{"formula": "2H-AlCuO2", "case": "+1.6% biaxial strain in the (10-10) plane", "xc": "DFT-PBEsol", "computed smallest direct gap [eV]": 2.439}
{"formula": "CrSi2", "sg": "Fddd", "case": "+1% biaxial strain in the (001) plane", "measured": "unstrained CrSi2 (P6222): smallest direct gap 0.67 eV (optical absorption)", "xc": "rev-vdW-DF2", "remark": "doubtful: the gap is so narrow that the bands may be crossed or inverted", "computed smallest direct gap [eV]": 0.453}
{"formula": "BaI6K2Sr", "sg": "R3", "case": "-1.5% biaxial strain in the (0001) plane", "xc": "hybrid DFT (HSE06)", "computed smallest direct gap [eV]": 5.173}
{"formula": "Cs3IO", "sg": "Pm-3m", "case": "on the lattice of Rb3OI", "xc": "HISS+SOC", "computed smallest direct gap [eV]": 2.124}
{"formula": "MgS3Zn2", "sg": "P3m1", "case": "on the lattice of MgZn2Se3", "xc": "HLE16", "computed smallest direct gap [eV]": 3.156}
{"formula": "Al3NP2", "sg": "P3m1", "case": "-3% biaxial strain in the (0001) plane, other dimensions held", "xc": "hybrid DFT (HSE06)", "computed smallest direct gap [eV]": 0.800, "energy relative to the unstrained cell [meV/atom]": 24.27, "mean in-plane stress, positive in tension [GPa]": -8.247}
{"formula": "Ba2ScO3Cl", "sg": "P4/nmm", "xc": "sX-LDA", "computed smallest direct gap [eV]": 5.001}
{"formula": "Ga4HgP4Se", "sg": "R3m", "xc": "DFT (LDA)", "computed smallest direct gap [eV]": 0.573}